## Sn2S3Se [Pmc21]
LDA results
mean atomic volume: 22 A^3/atom

## ordered Cd$_{0.5}$Hg$_{0.5}$S$_{0.5}$Te$_{0.5}$ [No. 156]
PBEsol results
mean atomic volume: 30 A^3/atom